Crystal  Space group  Functional  Remark  Enthalpy of mixing ΔH_mix from the P-3m1 end members PtO2 and PtS2 [meV atom⁻¹]
Pt3SO5  R3  r2SCAN+D3(BJ)  doubtful  37.03
rhombohedral Pt3S4O2  R3  r2SCAN+D3(BJ)  doubtful  61.01